First-principles data

When a vertical SnSe$_{2}$/MoSi$_{2}$N$_{4}$ heterostructure of monolayers is calculated with HSE06 with r2SCAN's spin-orbit shift, the theoretical energy gap of MoSi$_{2}$N$_{4}$ is 2.40 eV and the theoretical energy gap of SnSe$_{2}$ is 1.45 eV. We ran r2SCAN+rVV10 on Co$_{2}$FeSi(111) grown on CdF$_{2}$(111) and found that its shortest interatomic distance across the interface is 1.97 Å and its interface dipole Δ is -0.624 eV. When Ir$_{5}$BeZn$_{2}$GaAl (P4mm) is calculated with DFT-r2SCAN, the shear modulus is 114 GPa and the Young's modulus of elasticity is 297 GPa. When a (021)-oriented surface of Sc$_{3}$P (Pnma) is calculated with DFT-r2SCAN, the work function is 3.21 eV. When Al(100) grown on KI(100) is calculated with r2SCAN+rVV10, the shortest interatomic distance across the interface is 3.39 Å and the interface dipole Δ is 0.580 eV. We ran r2SCAN+rVV10 on Mo(110) grown on WS$_{2}$(0001) (remark: this method failed a lab check: work of separation) and found that its work per unit area to separate the interface into two free surfaces is 1.42 J m-2. When LiBr(110) grown on Cu$_{2}$GeSe$_{3}$(010) is calculated with r2SCAN+rVV10, the work per unit area to separate the interface into two free surfaces is 0.552 J m-2, the shortest interatomic distance across the interface is 2.62 Å and the interface dipole Δ is -0.503 eV. When MgS(100) grown on CaMg$_{2}$N$_{2}$(0001) is calculated with r2SCAN+rVV10, the work per unit area to separate the interface into two free surfaces is 0.514 J m-2, the shortest interatomic distance across the interface is 2.13 Å and the interface dipole Δ is 0.538 eV. When Ccce AuSn4(110) on Fm-3m MgO(100), fit 2 is calculated with r2SCAN+rVV10 with HSE06 band edges (remark: this method failed a lab check: a barrier's change between two metals on one substrate), the electron Schottky barrier is 3.49 eV and the hole Schottky barrier is 3.20 eV. When Pm-3m LaCd(100) on P63/m Si3N4(10-10) is calculated with r2SCAN+rVV10 (remark: this method failed a lab check: work of separation), the work per unit area to separate the interface into two free surfaces is 3.18 J m-2. When MgTi$_{2}$O$_{5}$(001) on an InF$_{3}$(01$\bar{1}$2) substrate is calculated with r2SCAN+rVV10 with HSE06 band edges, the VBO (MgTi$_{2}$O$_{5}$ relative to InF$_{3}$) is 2.14 eV and the CBO (MgTi$_{2}$O$_{5}$ relative to InF$_{3}$) is 0.148 eV. We ran r2SCAN+rVV10 on monoclinic Ga$_{2}$O$_{3}$(100) grown on TiO$_{2}$(100) [P4$_{2}$/mnm] and found that its work per unit area to separate the interface into two free surfaces is 0.819 J m-2, its shortest interatomic distance across the interface is 1.88 Å and its interface dipole Δ is -0.764 eV. When a vertical HfS$_{2}$/phosphorene heterostructure of monolayers is calculated with r2SCAN+rVV10, the binding energy between the layers is 16.4 meV/Å², the interlayer spacing is 3.40 Å and the interface dipole Δ is 0.0823 eV. When P-6m2 WC(10-10) on Fm-3m ThP(100) is calculated with r2SCAN+rVV10, the work per unit area to separate the interface into two free surfaces is 2.65 J m-2, the shortest interatomic distance across the interface is 2.67 Å and the work function of WC minus that of ThP is 2.47 eV. We ran r2SCAN+rVV10 with HSE06 band edges on Cu$_{3}$Ge(001)/MgCN$_{2}$(01$\bar{1}$2) (remark: this method failed a lab check: a barrier's change between two metals on one substrate) and found that its electron Schottky barrier is 2.61 eV and its hole Schottky barrier is 2.42 eV. When HfS$_{2}$(0001) grown on CrSBr(001) is calculated with r2SCAN+rVV10, the work per unit area to separate the interface into two free surfaces is 0.195 J m-2, the shortest interatomic distance across the interface is 3.48 Å and the interface dipole Δ is 0.0577 eV. When P63/mmc Co(0001) on Fm-3m Li3Sb(111) is calculated with r2SCAN+rVV10 with HSE06 band edges (remark: this method failed a lab check: a barrier's change between two metals on one substrate), the electron Schottky barrier is 0.427 eV and the hole Schottky barrier is 0.602 eV. We ran r2SCAN+rVV10 with HSE06 band edges on Fm-3m Al(110) on P-3m1 Cs2PtC2(10-10) (remark: this method failed a lab check: a barrier's change between two metals on one substrate) and found that its electron Schottky barrier is 1.47 eV and its hole Schottky barrier is 0.0424 eV. We ran r2SCAN+rVV10 on Pd$_{3}$Sn(100) grown on SrO(100) and found that its shortest interatomic distance across the interface is 2.33 Å and its interface dipole Δ is 2.45 eV. When Si(110) grown on trigonal Si$_{3}$N$_{4}$(10$\bar{1}$0) is calculated with r2SCAN+rVV10, the work per unit area to separate the interface into two free surfaces is 3.06 J m-2, the shortest interatomic distance across the interface is 1.77 Å and the interface dipole Δ is -1.13 eV. When Fm-3m Rh(110) on Pm-3m PrHg(110), fit 2 is calculated with r2SCAN+rVV10, the work per unit area to separate the interface into two free surfaces is 4.01 J m-2, the shortest interatomic distance across the interface is 2.72 Å and the work function of Rh minus that of PrHg is 1.15 eV. When a Ga contact to SiGe(100) is calculated with r2SCAN with HSE06 band edges, the electron Schottky barrier is 0.867 eV and the hole Schottky barrier is 0.168 eV. We ran r2SCAN+rVV10 with HSE06 band edges on AgCl(110) on a GdScO$_{3}$(100) substrate (remark: 4f levels left out) and found that its VBO (AgCl relative to GdScO$_{3}$) is 0.618 eV and its CBO (AgCl relative to GdScO$_{3}$) is -3.31 eV. When Mg$_{2}$Ge(111) on a BaO$_{2}$(001) substrate is calculated with r2SCAN+rVV10 with HSE06 band edges, the VBO (Mg$_{2}$Ge relative to BaO$_{2}$) is 3.04 eV and the CBO (Mg$_{2}$Ge relative to BaO$_{2}$) is -0.396 eV. When BaO(100) grown on GaAs(100), fit 2 is calculated with r2SCAN+rVV10, the work per unit area to separate the interface into two free surfaces is 1.19 J m-2, the shortest interatomic distance across the interface is 1.91 Å and the interface dipole Δ is -2.77 eV. We ran DFT-PBEsol on YB2C4 (Ibam) and found that its E$_{form}$ is -0.25 eV atom⁻¹. When CuAl(10$\bar{1}$) grown on hexagonal GaN(10$\bar{1}$0) is calculated with r2SCAN+rVV10, the shortest interatomic distance across the interface is 1.82 Å and the interface dipole Δ is -0.0119 eV. We ran a dielectric-dependent hybrid with spin–orbit coupling on the LaScO$_{3}$–SrSnO$_{3}$ heterointerface, (001) orientation, at the in-plane lattice constant of GdScO$_{3}$ and found that its VBO (LaScO$_{3}$ relative to SrSnO$_{3}$) is 0.828 eV, its theoretical energy gap of LaScO$_{3}$ is 6.21 eV and its theoretical energy gap of SrSnO$_{3}$ is 4.50 eV. We ran r2SCAN+rVV10 on Ga$_{2}$AsP(100) [zincblende (110)] grown on MoO$_{3}$(100) and found that its work per unit area to separate the interface into two free surfaces is 0.484 J m-2, its shortest interatomic distance across the interface is 1.97 Å and its interface dipole Δ is -1.20 eV. When AlN(11$\bar{2}$0) grown on cubic ZnS(110) is calculated with r2SCAN+rVV10, the work per unit area to separate the interface into two free surfaces is 1.04 J m-2, the shortest interatomic distance across the interface is 1.96 Å and the interface dipole Δ is -0.594 eV. When C2/m ZnV2O6(001) on Cmcm InVO4(001) is calculated with r2SCAN+rVV10 with HSE06 band edges, the VBO (ZnV$_{2}$O$_{6}$ relative to InVO$_{4}$) is 0.280 eV and the CBO (ZnV$_{2}$O$_{6}$ relative to InVO$_{4}$) is -0.784 eV. We ran r2SCAN+rVV10 with HSE06 band edges on monolayer WSe$_{2}$ supported on TiN(110) (remark: this method failed a lab check: a barrier's change between two contacts, against spectra) and found that its electron Schottky barrier is 0.429 eV and its hole Schottky barrier is 1.32 eV.